Calculated properties

crystal	symmetry	case	method	remark	result
V2CrB6	P6/mmm	(10-10) surface, 13.3 Å film	PBEsol+DMFT	-	largest screened d-shell local moment in the paramagnetic phase 0.828 Bohr magnetons; largest unscreened (instantaneous) d-shell local moment 2.044 Bohr magnetons; quasiparticle mass enhancement 1.447
Mn2IrSi	F-43m	-	PBEsol+DMFT	-	largest screened d-shell local moment in the paramagnetic phase 2.950 Bohr magnetons; largest unscreened (instantaneous) d-shell local moment 3.227 Bohr magnetons
VNb2HfN4	P3m1, #156	neutral Hf on the Nb site (site 1 of 2), 32-atom host supercell	PBEsol+DMFT	-	largest screened d-shell local moment in the paramagnetic phase 0.180 Bohr magnetons; largest unscreened (instantaneous) d-shell local moment 1.726 Bohr magnetons
NiPt3Fe2	P4/mmm, #123	(110) facet, film thickness 7.6 Å	PBEsol+DMFT	-	largest screened d-shell local moment in the paramagnetic phase 2.869 Bohr magnetons; largest unscreened (instantaneous) d-shell local moment 3.003 Bohr magnetons
Cr5B6	Cmmm, #65	-	PBEsol+DMFT	-	largest screened d-shell local moment in the paramagnetic phase 0.256 Bohr magnetons; largest unscreened (instantaneous) d-shell local moment 1.882 Bohr magnetons
MnPt4PdAs	P4/mmm	-	PBEsol+DMFT	-	largest screened d-shell local moment in the paramagnetic phase 4.154 Bohr magnetons; largest unscreened (instantaneous) d-shell local moment 4.232 Bohr magnetons
CrTi3Zr2N6	Amm2, #38	neutral N monovacancy (site 5 of 6), 24-atom host supercell	PBEsol+DMFT	-	largest screened d-shell local moment in the paramagnetic phase 3.582 Bohr magnetons; largest unscreened (instantaneous) d-shell local moment 3.804 Bohr magnetons
Al3CuCo3Ru	P4mm, #99	-	PBEsol+DMFT	-	largest screened d-shell local moment in the paramagnetic phase 1.229 Bohr magnetons; largest unscreened (instantaneous) d-shell local moment 1.717 Bohr magnetons
MoWSTe3	Pm, #6	-	PBEsol+DMFT	-	largest screened d-shell local moment in the paramagnetic phase 0.116 Bohr magnetons; largest unscreened (instantaneous) d-shell local moment 1.736 Bohr magnetons
anti-rutile dititanium nitride	-	-	PBEsol+DMFT	-	largest screened d-shell local moment in the paramagnetic phase 0.052 Bohr magnetons; largest unscreened (instantaneous) d-shell local moment 1.562 Bohr magnetons
iron(II) tantalate	C2/m, #12	-	PBEsol+DMFT	-	largest screened d-shell local moment in the paramagnetic phase 3.850 Bohr magnetons; largest unscreened (instantaneous) d-shell local moment 3.873 Bohr magnetons
MnCd4Se4Te	I-4, #82	As replacing Te, 1 in every 4 substituted	PBEsol+DMFT	-	largest screened d-shell local moment in the paramagnetic phase 4.780 Bohr magnetons; largest unscreened (instantaneous) d-shell local moment 4.804 Bohr magnetons
gupeiite (triiron silicide)	-	-	PBEsol+DMFT	-	largest screened d-shell local moment in the paramagnetic phase 2.305 Bohr magnetons; largest unscreened (instantaneous) d-shell local moment 2.581 Bohr magnetons
TiV2O5	Cmcm, #63	(001) facet, film thickness 4.9 Å	PBEsol+DMFT	-	largest screened d-shell local moment in the paramagnetic phase 1.941 Bohr magnetons; largest unscreened (instantaneous) d-shell local moment 2.178 Bohr magnetons
V5Se4	I4/m	-	PBEsol+DMFT	-	largest screened d-shell local moment in the paramagnetic phase 0.384 Bohr magnetons; largest unscreened (instantaneous) d-shell local moment 1.939 Bohr magnetons; quasiparticle mass enhancement 1.423
NiPdPtFe	I-4m2, #119	-	PBEsol+DMFT	-	largest screened d-shell local moment in the paramagnetic phase 2.786 Bohr magnetons; largest unscreened (instantaneous) d-shell local moment 2.949 Bohr magnetons
CoTeBr	C2/m, #12	two-dimensional (2D) nanosheet, 1-layer-thick film	PBEsol+DMFT	-	largest screened d-shell local moment in the paramagnetic phase 0.071 Bohr magnetons; largest unscreened (instantaneous) d-shell local moment 1.341 Bohr magnetons
CaMg2MnSe4	Fmmm	Bi substituting for Se (next to 1 Ca, 4 Mg and 1 Mn), 1 in 16	PBEsol+DMFT	-	largest screened d-shell local moment in the paramagnetic phase 4.815 Bohr magnetons; largest unscreened (instantaneous) d-shell local moment 4.833 Bohr magnetons
Mn3Ga4	R-3m	neutral Ga-on-Mn antisite (11-fold site), 28-atom cell	PBEsol+DMFT	-	largest screened d-shell local moment in the paramagnetic phase 2.737 Bohr magnetons; largest unscreened (instantaneous) d-shell local moment 3.066 Bohr magnetons
L12-ordered CuAu3	-	Cr replacing Au, 16.7% Cr-doped	PBEsol+DMFT	-	largest screened d-shell local moment in the paramagnetic phase 4.422 Bohr magnetons; largest unscreened (instantaneous) d-shell local moment 4.491 Bohr magnetons
tetragonal palladium(II) sulfide	-	Sc replacing Pd (site 3 of 3), 1 in every 16 substituted	PBEsol+DMFT	-	largest screened d-shell local moment in the paramagnetic phase 0.053 Bohr magnetons; largest unscreened (instantaneous) d-shell local moment 0.890 Bohr magnetons
FeMnCaGe2	I-4m2, #119	-	PBEsol+DMFT	-	largest screened d-shell local moment in the paramagnetic phase 2.897 Bohr magnetons; largest unscreened (instantaneous) d-shell local moment 3.218 Bohr magnetons
CrTi2Zr2N5	R3m, #160	neutral Zr on the Cr site, 40-atom host supercell	PBEsol+DMFT	-	largest screened d-shell local moment in the paramagnetic phase 2.390 Bohr magnetons; largest unscreened (instantaneous) d-shell local moment 2.736 Bohr magnetons
V5S8	C2/m	-	PBEsol+DMFT	-	largest screened d-shell local moment in the paramagnetic phase 1.883 Bohr magnetons; largest unscreened (instantaneous) d-shell local moment 2.357 Bohr magnetons
CrTaP	P31m, #157	-	PBEsol+DMFT	-	largest screened d-shell local moment in the paramagnetic phase 0.415 Bohr magnetons; largest unscreened (instantaneous) d-shell local moment 1.947 Bohr magnetons
FeNbSe2	P2_1/c, #14	-	PBEsol+DMFT	-	largest screened d-shell local moment in the paramagnetic phase 1.618 Bohr magnetons; largest unscreened (instantaneous) d-shell local moment 2.271 Bohr magnetons; quasiparticle mass enhancement 3.165
antiperovskite tetracobalt nitride	-	-	PBEsol+DMFT	-	largest screened d-shell local moment in the paramagnetic phase 1.723 Bohr magnetons; largest unscreened (instantaneous) d-shell local moment 1.916 Bohr magnetons
GaFeMn	I4mm, #107	(110) facet, film thickness 3.7 Å	PBEsol+DMFT	-	largest screened d-shell local moment in the paramagnetic phase 3.386 Bohr magnetons; largest unscreened (instantaneous) d-shell local moment 3.570 Bohr magnetons
D019 Co3W	P6_3/mmc, #194	Zn replacing W, 25% Zn-doped	PBEsol+DMFT	-	largest screened d-shell local moment in the paramagnetic phase 0.402 Bohr magnetons; largest unscreened (instantaneous) d-shell local moment 1.478 Bohr magnetons
Cr2CuTe4	I4_1/amd, #141	Bi replacing Cu, 1 in every 4 substituted	PBEsol+DMFT	-	largest screened d-shell local moment in the paramagnetic phase 3.409 Bohr magnetons; largest unscreened (instantaneous) d-shell local moment 3.620 Bohr magnetons
palladium phosphide sulfide	P2_13, #198	-	PBEsol+DMFT	-	largest screened d-shell local moment in the paramagnetic phase 0.048 Bohr magnetons; largest unscreened (instantaneous) d-shell local moment 0.896 Bohr magnetons; quasiparticle mass enhancement 1.046
MnRb2Se2	Ibam, #72	-	PBEsol+DMFT	not the ground state	largest screened d-shell local moment in the paramagnetic phase 4.783 Bohr magnetons; largest unscreened (instantaneous) d-shell local moment 4.806 Bohr magnetons